First-principles data

rMGGAC predicts that a slab model of the (100) surface of IrPTe (approximately 10 Å thick, indexed in the ordered unit cell, with Se on the outermost Te sites) has a workfunction of 4.9 eV.